Computed values

HSE gives TaSi3C4 in Amm2 (pressurized to 12 GPa) a DOS near EF (about ±0.2 eV) of 0.184 states/eV per atom.

HSE predicts that Ba2Sr4N3H3 in C2/m ((010)-plane biaxial strain: +0.5%) has a theoretical electronic band gap of 2.61 eV.